First-principles data

Formula, System, Theory, Remark, "lg of the substrate-to-substrate uptake rate ratio, Ru(0001) divided by HfO2, T = 150 °C", "lg of the substrate-to-substrate uptake rate ratio, Ru(0001) divided by HfO2, T = 250 °C", "lg of the substrate-to-substrate uptake rate ratio, Ru(0001) divided by HfO2, T = 350 °C"
bare Ru(0001) as against amorphous HfO2 with 6.7 × 10¹⁴ OH/cm², "initial uptake of (cyclopentadienyl)tris(dimethylamido)hafnium after the inhibitor N,N-dimethylaniline (100 Pa; a full layer wherever it stays), gas-phase precursor at a pressure of 10 Pa", transition-state theory on optB88-vdW//r2SCAN+rVV10 (no better than guessing on published processes), "r2SCAN+rVV10 missed its lab check on sticking probabilities; first steps on ideal surfaces, not a film's selectivity; one patch of a glass that a learned potential made; this approach missed its lab check on selectivity; uptake on Ru(0001) may be too high", -16.1, -15.1, -14.4